crystal & space group & system & functional & remark & result \\
\hline
transition state in the aqueous cleavage of the Ti-O bond of TiF3-OTi(OH)3 (a cluster model of TiO2) by acid hydrolysis with H3O⁺ & - & 3 further explicit waters, etchant at 1 mol/L, hydrolysis; at this point: Ti-O breaks & B3LYP-D4/C-PCM & - & internuclear distance of the scissile Ti–O bond to the leaving group 3.076 Å; imaginary frequency magnitude 64 cm⁻¹ \\
amorphous form of InGaZnO₄ & - & O atom (bonded to 2 In, 1 Ga and 1 Zn; 2.91 Å from the defect) at an O vacancy (charge 0; the missing O was bonded to 2 In and 1 Zn; nearest metals In at 1.7 Å, In at 2.0 Å, Zn at 2.6 Å, Ga at 3.4 Å and Ga at 3.7 Å) & LAK on r2SCAN geometries & such values missed their lab check; a learned potential made the glass & ¹⁷O quadrupolar coupling constant C_Q 2.70 MHz \\
Li/P co-substituted wurtzite GaN with cation-site fractions of 8.33% Li and 8.33% P & - & stress-free, one quasi-random Ga40Li4P4N48 cell, single domain & DFT-LDA & the same calculation in r2SCAN+rVV10 missed its lab check; functionals disagree widely & piezoelectric charge constant d33 2.5 pm/V; thin-film piezoelectric coefficient d33,f along c, substrate-clamped 1.62 pm/V \\
elementary step CHCHCH* → CHCHC* + H* at the N/Ti-terminated (100) surface of TiN & - & - & harmonic transition-state theory on rev-vdW-DF2 & this method missed its lab check on barriers & base-10 logarithm of the forward reaction rate constant in s⁻¹ at 200 °C 1.1; base-10 logarithm of the forward reaction rate constant in s⁻¹ at 300 °C 3.1; base-10 logarithm of the forward reaction rate constant in s⁻¹ at 400 °C 4.4; log₁₀(k_−1/s⁻¹), reverse step, per site with θ = 1 for each reacting adsorbate, T = 300 °C 8.5 \\
polar orthorhombic (Pca21) HfO₂ with Sr on 3.12% of the cation sites and compensating vacancies on 1.56% of the O sites & - & (001) film at +2% biaxial strain, one quasi-random Hf31SrO63 cell, single domain, axis 1 the long one and 3 along the polarization as counted from fluorite & r2SCAN+rVV10 & not checked against measurements & piezoelectric constant e33 -2.06 C/m²; piezoelectric constant e31 -2.94 C/m²; piezoelectric constant e32 -1.94 C/m²; piezoelectric constant e15 -0.60 C/m²; piezoelectric constant e24 0.35 C/m² \\
α-cristobalite SiO₂(101) with a single-silanol density of 4.9 nm⁻² & - & band of the Si-O stretch of OH bonded to Si (mixed with the motion of the slab's own bonds; one mode per cell) at the reacting site after the step O-Hf(C5H5)(NMe2)2* → O-HfH(C5H5)(NMe2)* + MeN=CH2 (earlier: HfCp(NMe2)3 binds at O-H and loses NMe2 as HNMe2), 1.6 nm² cell & r2SCAN+rVV10 & such values missed their lab check in r2SCAN+rVV10; the product may have lower forms & harmonic frequency 914 cm⁻¹; harmonic wavenumber ν̃ of the deuterated analogue (D instead of H) 920 cm⁻¹ \\
zinc-blende GaAs & F-43m & P migration by the interstitial mechanism, path: the lowest for long-range travel, charge +1 & HSE06 hybrid DFT & a rival form or path lies close; the same calculation in r2SCAN missed its lab check & lowest principal value of the elastic dipole difference, saddle point minus orientation-averaged ground state (positive = expansive) -6.2 eV; middle eigenvalue of ΔP = P_saddle − ⟨P_ground state⟩, with ⟨ ⟩ the average over orientations (positive for lattice expansion) 0.4 eV; ΔP_max, largest principal elastic dipole of the transition state after subtracting the orientation-averaged ground-state dipole (positive for dilatation of the crystal) 5.4 eV \\
CHCHCHCHC adsorbed on the Ru (10-11) facet & - & - & optB88-vdW//rev-vdW-DF2 & the same calculation in rev-vdW-DF2 missed its lab check & ΔEf [CH₄(g)/H₂(g) reference] 3.45 eV \\
anion dissociation (GeF₃I⁻ → GeF₂I + F⁻, gas phase) & - & - & ωB97M-V//ωB97X-D3(BJ) & not checked against measurements & E_diss at 0 K 3.82 eV \\
Mo vacancy in free-standing monolayer 2H-MoS₂ under 2% biaxial tensile strain & - & - & HSE06 hybrid DFT & not checked against measurements & E^f[D^0] with bcc Mo as the Mo reservoir 7.52 eV; energy of formation when neutral, molybdenum-rich environment 7.52 eV; energy of formation when neutral, sulfur-rich environment 4.64 eV \\
(10-10) 180° domain wall in wurtzite Ga₀.₆₆₇In₀.₃₃₃N & - & the zigzag inversion boundary IDB*, one random arrangement of 216 sites & HSE06 on r2SCAN+rVV10 geometries & not checked against measurements & domain-wall energy 256 mJ/m²; mean ΔEDW,mig (flat wall, single step) 541 mJ/m² \\
α-Nb₂C & Pnma & r2SCAN structure, axes b < c < a & r2SCAN + Boltzmann transport with a constant mean free path & this method missed its lab check & apparent carrier conc. n_Hall at 295 K (from magnitude of avg. RH) 0.399 ×10²² cm⁻³; Hall mobility per nm of mean free path at 295 K 4.06 cm2/V·s \\